{"compound": "ordered Hf0.5Zr0.5O2", "space_group": "No. 7", "system": "carbon atom occupying an oxygen lattice site neighboring a vacant oxygen site, polar orthorhombic phase, Hf and Zr in alternate (001) planes, charge -1, spin 1/2, on the O site with 1 Hf and 2 Zr at a mean 2.11 Å and the O site with 2 Hf and 2 Zr at a mean 2.19 Å, about C1 symmetry, nucleus: O with 2 Zr at 2.06 to 2.20 Å and 1 Hf at 2.09 Å, 3.73 Å from the atom with the most spin", "method": "PBEsol on HSE06 geometries", "remark": "this charge is never the stable one", "a_iso(¹⁷O) [MHz]": -5.53, "oxygen-17 anisotropic hyperfine constant b, defined by A∥ = a + 2b [MHz]": -2.22, "quadrupolar coupling constant χ of oxygen-17 [MHz]": 1.28, "∫(ρ↑ − ρ↓) dV over the atom's Voronoi cell [electrons]": 0.036}
{"compound": "HfO2", "space_group": "Pca21", "system": "vacancy of O, charge -1, spin 1/2, on the O site with 4 Hf at a mean 2.18 Å, about C1 symmetry, nucleus: O with 3 Hf at 2.02 to 2.17 Å, 5.5 Å from the atom with the most spin", "method": "HSE06", "remark": "the electron may be partly the host's own", "a_iso(¹⁷O) [MHz]": -7.29, "oxygen-17 anisotropic hyperfine constant b, defined by A∥ = a + 2b [MHz]": -0.84, "quadrupolar coupling constant χ of oxygen-17 [MHz]": 1.72, "quadrupolar asymmetry parameter η_Q": 0.60, "∫(ρ↑ − ρ↓) dV over the atom's Voronoi cell [electrons]": 0.007, "s contribution to the site's PAW-sphere spin magnetisation [electrons]": 0.001}